DFT results

| Formula | Space group | Case | Method | Result | expt. |
|---|---|---|---|---|---|
| Ba2SrTi3O9 | P-3m1 | - | WC | computed VBM–CBM gap 1.75 eV | - |
| ordered In0.5Al0.5As0.5Sb0.5 | R3m, #160 | - | vdW-DF-C09 | formation energy from the elements -0.15 eV atom⁻¹ | - |
| AlCuRh | P3m1, #156 | at 9 GPa | revTPSS | mean density of states in a window of roughly ±0.2 eV centred on EF 0.431 states/eV per atom; average vF 5.802 10⁵ m/s | - |
| CrMoN2 | Cm | - | DFT-PBEsol | a 9.603 Å; cell parameter along the b axis 5.530 Å; cell length c 5.372 Å; density 8.193 g/cm^3; lattice parameter β (conventional cell) 90.16 ° | - |
| MnPb | Pm-3m, #221 | - | DFT-PBEsol | mean density of states in a window of roughly ±0.2 eV centred on EF 1.202 states/eV per atom; spin polarisation of the electronic states near the Fermi level -67.27 %; max. atomic spin moment ms 3.691 μB | - |
| CdCl5Cs3 | I4/mcm, #140 | - | DFT-PBE | formation energy from the elements -1.79 eV atom⁻¹ | - |
| O6Pb2SnTi | Pmm2, #25 | - | DFT-PBE | electron band mass 0.39 m₀ | - |
| Mg2Si | Fm-3m | - | DFT (LDA) | longitudinal sound velocity vl (polycrystalline) 7.742 km s⁻¹; polycrystalline transverse sound velocity 4.856 km s⁻¹; θD from the mean sound velocity 582.4 K | Debye temperature 398 K |